Compound, System, Method, Remark, Result
"clean silicon-terminated germanium (001) surface, 2×1", "reaction SiH4(g) → SiH3* + H* (dissociative adsorption) at the two atoms of one dimer (bare Si and bare Si), 2.56 nm² surface cell", transition-state theory on RPBE//r2SCAN+rVV10, r2SCAN+rVV10 missed its lab check on barriers, "log10 of the rate of crossing the barrier in s⁻¹ (from the gas at 1 Torr, per free site, 300 °C) -0.4; log10 of the rate of crossing the barrier in s⁻¹ (from the gas at 1 Torr, per free site, 400 °C) 0.1; log10 of the rate of crossing the barrier in s⁻¹ (from the gas at 1 Torr, per free site, 500 °C) 0.5"
H-terminated 4H-SiC(000-1), "reaction SiH3(g) + H* → SiH4(g) (abstraction by a radical) at a surface C atom, 0.98 nm² supercell", transition-state theory on HSE06-D3(BJ)//r2SCAN+rVV10 with a CCSD(T) cluster correction, r2SCAN+rVV10 missed its lab check on barriers, "log10 of the rate of crossing the barrier in s⁻¹ (from the gas at 1 Torr, per free site, 1100 °C) 3.1; log10 of the rate of crossing the barrier in s⁻¹ (from the gas at 1 Torr, per free site, 1350 °C) 3.5; log10 of the rate of crossing the barrier in s⁻¹ (from the gas at 1 Torr, per free site, 1600 °C) 3.7"
(110) surface of silicon with every outermost atom terminated by a single hydrogen atom, "etch step (*Si)(*SiH)2SiBr + HF(g) → (*Si)(*SiH)SiBrF + *SiH2 (HF breaking the Si-Si chain bond), 1.25 nm² surface cell", transition-state theory on r2SCAN+rVV10, this method missed its lab check on barriers, "log10 of the rate of crossing the barrier in s⁻¹ (from the gas at 1 Torr, per free site, 25 °C) -29.3; log10 of the rate of crossing the barrier in s⁻¹ (from the gas at 1 Torr, per free site, 250 °C) -15.5; log10 of the rate of crossing the barrier in s⁻¹ (from the gas at 1 Torr, per free site, 600 °C) -8.0; log10 of the rate constant of crossing the barrier in s⁻¹ (from the adsorbed state, 25 °C) -23.9; log10 of the rate constant of crossing the barrier in s⁻¹ (from the adsorbed state, 250 °C) -8.6"
noncrystalline SiO2 surface with 4.1 OH per 100 Å², "etch step (*O)Si(OH)3 + H2O(g) → *OH + Si(OH)4(g) (H2O breaking the last Si-O back bond, with a neighbouring group of the surface as the proton's relay; once the site has reacted with 2 H2O), Si center with Si-O distances of 1.62, 1.63, 1.63 and 1.63 Å before reaction, 1.63 Å bond cleaved, 1.45 nm² simulation cell", transition-state theory on rev-vdW-DF2//r2SCAN+rVV10, "r2SCAN+rVV10 missed its lab check on barriers; one patch of a glass that a learned potential made; one site of one small amorphous model; the surface is metastable, as it has a lower form", "log10 of the rate of crossing the barrier in s⁻¹ (from the gas at 1 Torr, per free site, 25 °C) -13.3; log10 of the rate of crossing the barrier in s⁻¹ (from the gas at 1 Torr, per free site, 250 °C) -7.4; log10 of the rate of crossing the barrier in s⁻¹ (from the gas at 1 Torr, per free site, 600 °C) -4.3; log10 of the rate constant of crossing the barrier in s⁻¹ (from the adsorbed state, 25 °C) -13.3; log10 of the rate constant of crossing the barrier in s⁻¹ (from the adsorbed state, 250 °C) -2.9; log10 of the rate constant of crossing the barrier in s⁻¹ (from the adsorbed state, 600 °C) 2.5"
hydroxylated rutile SnO2(110) with 4.7 terminal and 4.7 bridging OH groups per nm², "reaction OH* + CF3COOH → O2CCF3* + H2O (surface group's replacement), 1.29 nm² surface cell", transition-state theory on rev-vdW-DF2//r2SCAN+rVV10, not checked against measurements; sensitive to the slab's thickness, "log10 of the rate of crossing the barrier in s⁻¹ (from the gas at 1 Torr, per free site, 100 °C) -2.9; log10 of the rate of crossing the barrier in s⁻¹ (from the gas at 1 Torr, per free site, 200 °C) -2.4; log10 of the rate of crossing the barrier in s⁻¹ (from the gas at 1 Torr, per free site, 300 °C) -2.1; log10 of the rate of crossing the barrier in s⁻¹ (from the gas at 1 Torr, per free site, 400 °C) -1.8; log10 of the rate constant of crossing the barrier in s⁻¹ (from the adsorbed state, 100 °C) -0.3; log10 of the rate constant of crossing the barrier in s⁻¹ (from the adsorbed state, 200 °C) 2.3"
Ge(110) with H termination away from the reaction site, "reaction SiH3CH3(g) → SiH2CH3* + H* (dissociative adsorption) at two bonded surface atoms (bare Ge and bare Ge), 1.36 nm² surface cell", transition-state theory on HSE06-D3(BJ)//r2SCAN+rVV10, r2SCAN+rVV10 missed its lab check on barriers, "log10 of the rate of crossing the barrier in s⁻¹ (from the gas at 1 Torr, per free site, 300 °C) -0.7; log10 of the rate of crossing the barrier in s⁻¹ (from the gas at 1 Torr, per free site, 400 °C) -0.3; log10 of the rate of crossing the barrier in s⁻¹ (from the gas at 1 Torr, per free site, 500 °C) 0.0; log10 of the rate constant of crossing the barrier in s⁻¹ (from the adsorbed state, 300 °C) 5.4; log10 of the rate constant of crossing the barrier in s⁻¹ (from the adsorbed state, 400 °C) 6.4; log10 of the rate constant of crossing the barrier in s⁻¹ (from the adsorbed state, 500 °C) 7.1"
β-Si3N4(0001) surface with 6.0 NH2 and 6.0 NH groups per nm², "etch step (*N)2(*NH)Si(NH2) + HF(g) → (*N)2(*NH)SiF + NH3(g) (HF replacing NH2), 1.50 nm² surface cell", transition-state theory on rev-vdW-DF2//r2SCAN+rVV10, r2SCAN+rVV10 missed its lab check on barriers, "log10 of the rate of crossing the barrier in s⁻¹ (from the gas at 1 Torr, per free site, 250 °C) -1.8; log10 of the rate of crossing the barrier in s⁻¹ (from the gas at 1 Torr, per free site, 600 °C) -0.1; log10 of the rate constant of crossing the barrier in s⁻¹ (from the adsorbed state, 25 °C) -6.7; log10 of the rate constant of crossing the barrier in s⁻¹ (from the adsorbed state, 250 °C) 1.6; log10 of the rate constant of crossing the barrier in s⁻¹ (from the adsorbed state, 600 °C) 5.9"
unmodified α-Al2O3(0001) surface, "etch step CF4(g) → CF2 (on 1 O) + 2 F (each on 1 Al) (CF4 breaking its C-F bond), 1.37 nm² surface cell", transition-state theory on RPBE//r2SCAN+rVV10, not checked against measurements, "log10 of the rate of crossing the barrier in s⁻¹ (from the gas at 1 Torr, per free site, 25 °C) -30.3; log10 of the rate of crossing the barrier in s⁻¹ (from the gas at 1 Torr, per free site, 250 °C) -16.4; log10 of the rate of crossing the barrier in s⁻¹ (from the gas at 1 Torr, per free site, 600 °C) -8.8"
"F-covered monoclinic HfO2(-111), 18.3 F atoms/nm²", "ligand transfer F* + BCl3 → Cl* + BFCl2, which hands Cl to a top Hf atom (originally bonded to 5 F and 3 O; already with 1 Cl in place of as many F), 1.31 nm² surface cell", transition-state theory on r2SCAN+rVV10, "this method missed its lab check on barriers; a lower path may exist; a surface atom is also pulled from its site; the starting surface has a lower form; the surface is metastable, as it has a lower form", "log10 of the rate of crossing the barrier in s⁻¹ (from the gas at 1 Torr, per free site, 150 °C) -6.7; log10 of the rate of crossing the barrier in s⁻¹ (from the gas at 1 Torr, per free site, 250 °C) -5.2; log10 of the rate of crossing the barrier in s⁻¹ (from the gas at 1 Torr, per free site, 350 °C) -4.2; log10 of the rate constant of crossing the barrier in s⁻¹ (from the adsorbed state, 150 °C) -0.4; log10 of the rate constant of crossing the barrier in s⁻¹ (from the adsorbed state, 250 °C) 1.9; log10 of the rate constant of crossing the barrier in s⁻¹ (from the adsorbed state, 350 °C) 3.4"
"Si0.75Ge0.25(001) 2×1 surface with spectator H adatoms away from the reaction site, its in-plane lattice fixed to that of Si (−1.0% strain)", "reaction Si2H6(g) → SiH3* + SiH3* (dissociative adsorption) at the two atoms of one dimer (bare Ge and bare Ge), 2.36 nm² surface cell", transition-state theory on r2SCAN+rVV10, this method missed its lab check on barriers; one random arrangement of the alloy, "log10 of the rate of crossing the barrier in s⁻¹ (from the gas at 1 Torr, per free site, 400 °C) 1.4; log10 of the rate of crossing the barrier in s⁻¹ (from the gas at 1 Torr, per free site, 600 °C) 1.5; log10 of the rate of crossing the barrier in s⁻¹ (from the gas at 1 Torr, per free site, 800 °C) 1.6; log10 of the rate of crossing the barrier in s⁻¹ (from the gas at 1 Torr, per free site, 1000 °C) 1.7; log10 of the rate constant of crossing the barrier in s⁻¹ (from the adsorbed state, 400 °C) 8.9; log10 of the rate constant of crossing the barrier in s⁻¹ (from the adsorbed state, 600 °C) 9.5"
α-AlF3(01-12) at its sixfold-coordinated site, "ligand transfer F* + TiCl4 → Cl* + TiFCl3, which hands Cl to a top Al atom (originally bonded to 6 F), 1.92 nm² surface cell", transition-state theory on rev-vdW-DF2//r2SCAN+rVV10, r2SCAN+rVV10 missed its lab check on barriers; a higher saddle may lie on the way; a lower path may exist; the products lie above the transition state, "log10 of the rate of crossing the barrier in s⁻¹ (from the gas at 1 Torr, per free site, 250 °C) -0.4; log10 of the rate of crossing the barrier in s⁻¹ (from the gas at 1 Torr, per free site, 350 °C) -0.1; log10 of the rate constant of crossing the barrier in s⁻¹ (from the adsorbed state, 150 °C) -1.4; log10 of the rate constant of crossing the barrier in s⁻¹ (from the adsorbed state, 250 °C) 1.5; log10 of the rate constant of crossing the barrier in s⁻¹ (from the adsorbed state, 350 °C) 3.5"
"clean Si(001)-2×1, with one Sb atom just under the site", "reaction GeH4(g) → GeH3* + H* (dissociative adsorption) at the two atoms of one dimer (bare Si and bare Si), 2.36 nm² cell", transition-state theory on rev-vdW-DF2//r2SCAN+rVV10, r2SCAN+rVV10 missed its lab check on barriers; a barrierless path may exist, "log10 of the rate of crossing the barrier in s⁻¹ (from the gas at 1 Torr, per free site, 400 °C) 1.7; log10 of the rate of crossing the barrier in s⁻¹ (from the gas at 1 Torr, per free site, 600 °C) 2.0; log10 of the rate of crossing the barrier in s⁻¹ (from the gas at 1 Torr, per free site, 800 °C) 2.3; log10 of the rate of crossing the barrier in s⁻¹ (from the gas at 1 Torr, per free site, 1000 °C) 2.4; log10 of the rate constant of crossing the barrier in s⁻¹ (from the adsorbed state, 400 °C) 9.2; log10 of the rate constant of crossing the barrier in s⁻¹ (from the adsorbed state, 600 °C) 9.9"